First-principles data

| Formula | Case | Theory | Remark | Result |
|---|---|---|---|---|
| van der Waals stack of 5 WS₂ monolayers arranged as AbA BaB AbA BaB AbA | site letters run upward through the stack, cations lowercase and anions uppercase | HSE06 on r2SCAN+rVV10 geometries | not checked against measurements | calculated band gap 1.7 eV |
| (La, Ta)-codoped t-HfO₂ (P42/nmc) with dopants on 12.5% and 12.5% of cation sites, respectively | fully relaxed, single Hf₂₄La₄Ta₄O₆₄ SQS | hybrid DFT (HSE06) | not checked against measurements; the tetragonal cell is distorted, and is tetragonal only on average | calculated band gap (counting any defect levels) 5.4 eV |